DFT results

| compound | symmetry | system | functional | result |
|---|---|---|---|---|
| ordered Hg0.5Zn0.5Se | P6_3mc | - | PBE | formation energy per atom -0.45 eV/atom |
| Bi5SbSeTe8 | - | free-standing 2D crystal, in-plane ε_xx = ε_yy = -2% | MS2 | average electron effective mass 0.12 m_0 |